Simulation summary

With HSE06 on r2SCAN geometries, we obtain for an ordered alloy with Ga on 1 of 4 In sites in InP in F-43m (neutral In3GaP4 cell of symmetry P-43m, in shear on (111) along [11-2], other stresses relaxed) (remark: on a coarse k-mesh that may miss the band edges) an energy gap E_g at the strain where the r2SCAN stress is largest (top of the filled states to bottom of the empty states, vanishing if the solute adds free electrons or holes) of 0.40 eV.

With HSE06, we obtain for the Σ = 17 [001](410) symmetrical tilt boundary in diamond cubic germanium (remark: from thin grains and few k-points, so it can be tenths of an eV off) a calculated bandgap of 0.87 eV, an E_HO − E_VBM(bulk) of -0.28 eV and a lowest empty level relative to the bottom of the bulk conduction band of -0.12 eV.